First-principles data

Tl8Br3Cl4 in C2/m by r2SCAN+rVV10 → ΔHf -0.91 eV/atom
Sc2Ir5InSi2 in P4/mbm by r2SCAN meta-GGA → interband contribution to ε2 at 3 eV 15, interband contribution to ε2 at 5 eV 11
LaMg2H7 in P41212 by r2SCAN meta-GGA → ratio of bulk to shear moduli (K/G) 1.41, longitudinal sound velocity 6.24 km s⁻¹, shear sound velocity 3.77 km s⁻¹, average sound velocity 4.17 km s⁻¹, ΘD 584 K, minimum lattice thermal conductivity 1.7 W/m·K
Rb3Ho2TmO6 in C2/m by r2SCAN meta-GGA → me* along a 0.54 mₑ, electron effective mass along b 0.54 mₑ, effective mass of electrons along the ab-plane normal 0.65 mₑ
NiRuSbO6 in P-31c by r2SCAN+U → energy above the hull (EAH) 93 meV atom⁻¹, theoretical density 6.31 g cm⁻³, spin-orbit-corrected formation energy per atom -1.318 eV/atom
RbCuZrTeS2 in Cmcm by r2SCAN+rVV10 → Fermi-level density of states g(EF) in the presence of SOC 0.06 per eV per atom
Sc6CS5 in C2/m by r2SCAN meta-GGA → Sc 3d PDOS at EF (states/eV/Sc atom) 0.73, C 2p PDOS at EF (states/eV/C atom) 0.043, S 3p PDOS at EF (states/eV/S atom) 0.053
V3TeI4Br3 in P1 by HSE06 hybrid DFT → calculated lowest direct bandgap 1.58 eV, calculated Eg (with SOC) 1.32 eV